{"formula": "ordered CdS₀.₅Se₀.₅", "sg": "Pmmn", "xc": "HISS", "calculated smallest valence-to-conduction band gap at the same k-point [eV]": 1.159}
{"formula": "Co5Pt2", "sg": "C2/m", "case": "(001) surface, 17.1 Å film", "xc": "DFT-HSE06", "work function [eV]": 4.41}